Calculated properties

According to r2SCAN meta-GGA, Zn3Cd2S3Se2 (Immm) (remark: doubtful: the cell and its end members may not have kept one structure) has a ΔH<sub>mix</sub> relative to Cd<sub>5</sub>S<sub>3</sub>Se<sub>2</sub> (Immm) and Zn<sub>5</sub>S<sub>3</sub>Se<sub>2</sub> (Immm) of 36.39 meV per atom.